First-principles data

r²SCAN run on AlAs, As vacancy neighboring H in an interstitial position, charge 0, atom: Al with 1 H at 1.84 Å and 3 As at 2.43 to 2.53 Å, 1.8 Å from the defect (remark: the vacancy's electrons may be shared out unevenly) finished: Bader charge of Al (ground state) = 1.97 e, change in the Bader charge of Al (from the perfect crystal) = -0.02 e
r2SCAN+rVV10 run on Cu(111) (clean), gain peak (mostly the umbrella of CH3 bonded to Si) in the infrared difference spectrum (after less before, reacting groups only, field normal to the surface, 20 cm-1 line width) of the step SiMe3(NMe2) → SiMe3* + NMe2*, computational cell 0.9 nm² in area (remark: not checked against measurements; the product may have lower forms) finished: infrared intensity gained (per cell, as that of one line of the same height) = 1.0 km/mol
DD-PBE0 on HSE06 geometries run on 4H-SiC [P63mc], S on C's site next to interstitial F, 4H polytype, charge 0, spin 1/2, on the hexagonal site of C, about Cs symmetry, nucleus: F with 3 Si at 1.88 to 1.95 Å, part of the defect, 4.38 Å from the atom with the most spin (remark: probably depends on the cell's size; a mean over unlike nuclei or directions) finished: isotropic ¹⁹F hyperfine coupling a = 3.36 MHz, axial ¹⁹F hyperfine coupling b (A∥ = a + 2b) = 2.91 MHz, net spin on the atom (in its Voronoi cell) = 0.004 electrons
RPBE on r2SCAN geometries run on fluorinated m-HfO2 (001) with bridging F at 7.6 per nm², recoil ejection of Hf from the surface, kick 50° from the outward normal at a random open azimuth to the Hf atom, which has 4 Hf-O and 2 Hf-F bonds to the surface and lies 1.13 Å below the highest atom, 1.06 nm² cell at 0 K (remark: not checked against measurements) finished: frozen-atom removal energy (to take neutral Hf far away with every atom frozen) = 22.88 eV
harmonic transition-state theory on optB88-vdW//rev-vdW-DF2 run on dissociation of adsorbed HCOOH into adsorbed COOH and H on Cl-precovered Rh(211) (5.6 Cl atoms per nm²), slab area 1.07 × 10⁻¹⁴ cm² per cell (remark: the same calculation in rev-vdW-DF2 missed its lab check on clean surfaces' barriers; the layer rearranges into a higher form than its reference, and a lower one may exist; the barrier may be too high, as the path starts above the reactants' lowest state) finished: log10 of the backward rate constant in s⁻¹ (300 °C, per site at unit coverages) = 6.3
r2SCAN+rVV10 run on polar Pca2₁ phase of HfO2 with 6.25 cat.% La and H on 3.12% of anion sites, unstressed, one Hf30La2O62H2 special quasi-random structure, single-domain, long axis labelled 1, positive 3 along the polarization relative to the fluorite parent phase (remark: not checked against measurements) finished: elastic constant C11 = 373 GPa, elastic constant C22 = 385 GPa, elastic constant C33 = 377 GPa, elastic constant C23 = 130 GPa, elastic constant C13 = 111 GPa, elastic constant C12 = 147 GPa
r²SCAN run on interstitial O near the interface of Hf0.5Zr0.5O2/SiO2 on Si(001), in amorphous SiO2, 0.9 Å from interface 1 (SiO2 on the top Si(001) surface), bonded to 2 Si for q = +1 and 2 Si for q = -2 (remark: one site in one model; one charge is only metastable; its rebonding leaves an atom further out short of a bond; the defect moves or rebonds away from this site; not converged with the cell's size; its depth differs with its charge; the same calculation in HSE06 missed its lab check) finished: transition level above valence band of Si (-1/-2) = -1.49 eV
r²SCAN run on a-In2O3, In atom (neighbours O at 2.12, 2.12, 2.14, 2.17, 2.27 and 2.33 Å; nearest metal In at 3.10 Å), no defects, quench #5 (remark: not checked against measurements; a learned potential made the glass) finished: initial-state In 1s binding-energy shift (relative to its element's mean in the defect-free film) = -0.13 eV